Simulation summary

- hydroxylated (-111) surface of monoclinic ZrO₂ with 4.5 bridging OH groups per nm², surface Zr atom (bonded to 6 O, and to N of the adsorbate; 1.4 Å below the adsorbate-free surface's top heavy atom) beside intact adsorbed Zr(NMe2)4, adsorbate coverage of 0.75 per nm²: PBEsol ΔSCF on r²SCAN+rVV10 geometries (remark: its lab check passed, but had no case like this; a bond of the surface opens; less sure for a transition metal in a compound) Zr 3d5/2 binding energy shift relative to the substrate peak -0.09 eV